Calculated properties

formula & space group & functional & calculated lowest direct bandgap [eV] & density ρ [g/cm^3] & E_compound − E_competing phases [meV atom⁻¹] \\
\hline
Cu3SiO4 & P4/n & r2SCANh & 1.39 & 4.96 & 135 \\